DFT results

According to WC, cubic Rb$_{3}$CoH$_{6}$ (Fm$\bar{3}$m) (+2.4% biaxial strain in the (111) plane) has an average electron effective mass of 0.68 m₀.
At the r²SCAN level, monoclinic YbIn$_{2}$O$_{4}$ (C2/m) (+3% shear strain between [0001] and [1-100]) shows an average electron effective mass of 0.26 m₀.